DFT results

At the r²SCAN level, As2Ba in P6/mmm (fixed BaSi2 cell) shows a density of states within about 0.2 eV of the Fermi level of 0.320 states/eV per atom.
According to GGA-PBE, HfCoNiSi2 in I-4m2 (+3% uniaxial strain along [001]) has a density of states within about 0.2 eV of the Fermi level of 0.648 states/eV per atom, a spin polarisation near the Fermi level of 13.33 %, a largest spin moment on one atom of 0.378 μB, an energy relative to the unstrained cell of 7.202 meV/atom and a uniaxial stress, positive in tension of 5.513 GPa.
According to GGA-PBEsol, MnP-type nickel monosilicide ((001) plane strained biaxially by +2.4%) has a density of states within about 0.2 eV of the Fermi level of 0.247 states/eV per atom, an energy relative to the unstrained cell of 11.96 meV/atom and a mean in-plane stress, positive in tension of 6.484 GPa.
At the GGA-PBEsol level, PtNiCu in P3m1 shows a density of states within about 0.2 eV of the Fermi level of 1.183 states/eV per atom, a mean Fermi velocity of 3.137 10⁵ m/s, a spin polarisation near the Fermi level of -61.92 % and a largest spin moment on one atom of 0.544 μB.
According to GGA-PBEsol, N4Ti2WZr in P-3m1 ([1-100]–[11-20] shear strain: +4.5%) has a density of states within about 0.2 eV of the Fermi level of 0.549 states/eV per atom, an energy relative to the unstrained cell of 10.86 meV/atom and a shear stress of 7.581 GPa.
According to GGA-PBEsol, N2TiW in R-3m has a density of states within about 0.2 eV of the Fermi level of 0.541 states/eV per atom.
At the LAK level, GaSb in I-4m2 (-0.75% uniaxial strain along [110]) shows a density of states within about 0.2 eV of the Fermi level of 0.391 states/eV per atom, a mean Fermi velocity of 11.94 10⁵ m/s, an energy relative to the unstrained cell of 0.335 meV/atom and a uniaxial stress, positive in tension of -0.607 GPa.
At the r²SCAN level, an isolated sheet of LiGaTe2 (lithium gallium ditelluride) (remark: doubtful) shows a density of states within about 0.2 eV of the Fermi level of 0.278 states/eV per atom.